formula	space group	system	theory	lowest optical phonon at the zone centre (negative if imaginary) [cm⁻¹]
Ga3BiSeTe5	Cm	on the lattice of BiSb3SeTe5	r2SCAN+rVV10	28.53
3R-NbSe₂	R3m	-1.5% [112̄0] uniaxial strain	optB88-vdW	126.2